Task: estimate the r2SCAN+rVV10 result for the reaction Ge-Se + H2S → Ge-SH + H-Se of one molecule with one Ge-Se bond in amorphous-phase GeSe2 (at the top of the barrier, for one 2.44 Å bond picked for a low TS, first shell of attacked Ge: 2 Se, of leaving Se: 2 Ge, angle at that Se: 94°) (remark: a learned potential made the glass; the attacked bond doesn't fully break).
Answer: imaginary vibrational frequency with the remaining glass atoms frozen 393 cm^-1, distance of the departing selenium atom from the attacked germanium atom 2.62 Å, interatomic distance from the attacked Ge center to the S of the reacting molecule 2.42 Å, separation of the migrating hydrogen from the molecule-derived sulfur 1.86 Å and internuclear distance r from the migrating H to the leaving-group Se 1.61 Å

Q: What does r2SCAN+rVV10 give for the reaction Al-O + H2 → Al-H + H-O of one molecule with one Al-O bond in amorphous HfAl2O5 (at one 1.73 Å bond picked for a low product, with the attacked Al bonded to 4 O, and the leaving O to 3 Al at angles of 116° and 125° to the bond, at the transition state) (remark: a learned potential made the glass; the attacked bond doesn't fully break)?
A: The imaginary vibrational frequency with the remaining glass atoms frozen is 1016 cm^-1, the distance of the departing oxygen atom from the attacked aluminum atom is 1.82 Å, the distance between the attacked Al and the attacking H of the molecule is 1.82 Å, the distance d(H–H) between the molecule's attacking atom and the atom being transferred is 1.12 Å and the internuclear distance r from the migrating H to the leaving-group O is 1.16 Å.